| compound | space group | system | theory | shortest C–N interatomic distance [Å] | k$_{stretch}$(C–N) for the nearest N [eV/Å²] | nearest-neighbor C–Si distance (2 Si atoms) [Å] | C–Si bond-stretching force constant (2 nearest Si neighbours) [eV/Å²] | interatomic distance r(C–Si) to the 3rd closest Si atom [Å] | C–Si bond-stretching force constant k (3rd closest Si atom) [eV/Å²] |
|---|---|---|---|---|---|---|---|---|---|
| β-Si$_3$N$_4$ | P6$_3$/m | interstitial carbon, charge state -2 | PBEsol | 1.49 | 17.4 | 1.81 | 17.0 | 1.84 | 14.3 |